Simulation summary

Crystal; Symmetry; Method; Result
orthorhombic K₂Ni₃S₄; Fddd; r²SCAN; "C44 10.7 GPa; C55 7.5 GPa; C66 15.9 GPa"
triclinic C₁₄H₂₈Eu₂N₄O₂₄; P1̄; r²SCAN+rVV10; effective mass of holes at an angle of 33° to [101̄] 26 m0
K3LiMg2Cl8; P-3m1; r²SCAN + SOC; "hole-band spin splitting 0.00 meV; spin-splitting parameter α of the valence band 0.00 eV Å; spin-splitting energy ΔE (CB) 0.00 meV; spin-splitting coefficient α_CB 0.00 eV Å"
orthorhombic CaRh₂Al₁₀; Cmcm; r²SCAN; "Rh 4d orbital occupancy per atom 8.5; occupied Rh 4d band center relative to the Fermi level -3.68 eV; Al 3p orbital occupancy per atom 2.2; occupied Al 3p band center relative to the Fermi level -4.21 eV"